[B3LYP-D4/C-PCM] aqueous-phase reaction of HF₂⁻ and NH₄⁺ with the silicon cluster model Si(SiH₃)(OH)₂-SiH₃ that breaks the Si–Si bond, extra explicit H2O: 3, etchant: 1 mol/L, preassociated, mechanism: associative (remark: this method missed its lab check): Gibbs free energy increase at 25 °C between the two points that define the ωB97M-V barrier = 73.0 kJ/mol
[B3LYP-D4/C-PCM] aqueous cleavage of the Si-Si bond of Si(OH)3-SiH2BH3⁻ (a cluster model of boron-doped silicon) by F⁻, plus 3 explicit H2O, etchant conc. 1 M, proceeding associatively (remark: this method missed its lab check; continuum solvation is poor at so high a charge): Gibbs free energy increase at 25 °C between the two points that define the ωB97M-V barrier = 140.2 kJ/mol
[B3LYP-D4/C-PCM] aqueous Ge–Ge bond scission in the Ge model cluster GeF₃–GeH₃ by HF, plus 3 explicit H2O, etchant conc. 1 M, proceeding associatively (remark: this method missed its lab check; ωB97M-V's barriers for Ge and SiGe are far above those from measured etch rates): Gibbs free energy increase at 25 °C between the two points that define the ωB97M-V barrier = 209.3 kJ/mol
[B3LYP-D4/C-PCM] the aqueous cleavage of the B-O bond of B(OH)F-OSi(OH)3 (a cluster model of borosilicate glass) by HF, 3 further explicit waters, etchant at 1 mol/L, associative path (remark: this method missed its lab check): Gibbs free energy increase at 25 °C between the two points that define the ωB97M-V barrier = 51.2 kJ/mol